Simulation summary

compound, case, theory, remark, result
"initially bare amorphous HfO2, then modified (O replaced by 2 F: 0.8 per nm²)", "recoil ejection of F from the surface, kick along the outward normal to the F atom, which has 2 F-Hf bonds to the surface and lies 0.57 Å below the highest atom, 1.19 nm² cell at 0 K", DFT-r2SCAN, a learned potential made the glass, mean fluorine-hafnium bond length to the surface before the kick 2.16 Å; Bader partial charge on the recoil fluorine atom before it is kicked -0.76 e; average net atomic charge (Bader) per Hf atom bonded to it before the recoil is applied 2.64 e
Bi substituting for Au at the Σ7 (321)[-111] symmetric tilt grain boundary in fcc Au, "one Bi atom per 0.32 nm² of boundary, pulled along its normal at 0 K with the lateral lattice held, 44-site bicrystal 5.1 Å across at its narrowest with boundaries 12 Å apart, strain counted from the clean bicrystal's length, tension positive", DFT-PBEsol, -, normal stress σ_n (ε = 13.5%) 9.6 GPa
cubic perovskite strontium titanate, "Rh_Ti, Δμ_i = 0 for all elements, relative to the elemental phases", DFT-HSE06, a hybrid suits this metal reservoir poorly; not checked against measurements, "formation energy for E_F in the middle of the band gap 7.37 eV; stable charge state q at midgap E_F -1 e; formation energy (charge +2, Fermi level at VBM) 6.36 eV; formation energy (charge +1, Fermi level at VBM) 6.90 eV; formation energy (charge 0, Fermi level at VBM) 7.84 eV; formation energy (charge -1, Fermi level at VBM) 9.04 eV"
a shorted capacitor of wurtzite Al0.67Sc0.33N (0001) between Ti-ended TiN(111) electrodes, "8 cation planes thick, ordered alloy with zigzag chains of the rarer cation, rock-salt TiN strained to fit the film, single domain, with 1/3 F added for each outermost cation at its top interface, polarized away from the top interface, at the interface that the polarization points toward", r2SCAN+rVV10, not checked against measurements; the electrode is strained by up to 5.6%; an interface reacted, height of the first electrode layer above the film's outermost cations 2.61 Å; electrode rumpling (first atomic layer) 0.21 Å; total Bader charge in the interface-side half of the electrode slab -0.16 e/nm²; average Bader charge of the film's outermost N atoms -2.23 e; maximum protrusion of film nitrogen beyond the film's outermost cations -0.53 Å